DFT results

Q: What does r2SCAN+U+rVV10 give for CrV2Cl6 (space group P-1)?
A: The enthalpy of formation is -1.52 eV atom⁻¹.

Task: estimate the DFT-r2SCAN result for Sr2Pt3AgGa4 (space group P-4m2).
Answer: enthalpy of formation -0.80 eV atom⁻¹

Task: estimate the r2SCAN+rVV10 result for hexagonal K₃Ru₂Br₉ (space group No. 176).
Answer: enthalpy of formation -1.09 eV atom⁻¹

Task: estimate the DFT-r2SCAN result for monoclinic Y₂AuGe₂ (space group No. 12).
Answer: enthalpy of formation -0.89 eV atom⁻¹